DFT results

We ran r2SCAN molecular dynamics on the recoil ejection of F from the surface of hydrogen-terminated silicon (111) surface (one H per topmost atom) after uptake of 0.9 HF per square nanometer (outermost F coordinated to 1 Si of the surface, one run after a 6.616 eV kick straight out along the normal, lateral cell area 1.15 nm², 0 K) and found that its kinetic energy of the fluorine atom's motion normal to the surface at 6.88 fs into the trajectory is 5.02 eV, its kinetic energy of the fluorine atom's motion normal to the surface at 15.16 fs into the trajectory is 3.21 eV, its kinetic energy of the fluorine atom's motion normal to the surface at 24.16 fs into the trajectory is 2.08 eV, its kinetic energy of the fluorine atom's motion normal to the surface at 36.16 fs into the trajectory is 1.39 eV, its kinetic energy of the fluorine atom's motion normal to the surface at 51.16 fs into the trajectory is 1.00 eV and its kinetic energy of the fluorine atom's motion normal to the surface at 67.66 fs into the trajectory is 0.81 eV.
When the recoil ejection of F from the surface of (111) surface of copper, initially bare, with 1.5 fluorine atoms added per square nanometer (outermost surface F, 3-fold coordinated to Cu, one run after a 4.365 eV kick straight out along the normal, lateral cell area 0.66 nm², 0 K) is calculated with r2SCAN molecular dynamics (remark: may be off, as the trajectory didn't conserve energy well; the fragment may still share charge with the slab where its flight was stopped), the kinetic energy of the fluorine atom's motion normal to the surface at 8.25 fs into the trajectory is 3.69 eV, the kinetic energy of the fluorine atom's motion normal to the surface at 17.72 fs into the trajectory is 2.60 eV, the kinetic energy of the fluorine atom's motion normal to the surface at 27.1 fs into the trajectory is 1.85 eV and the kinetic energy of the fluorine atom's motion normal to the surface at 40.57 fs into the trajectory is 1.33 eV.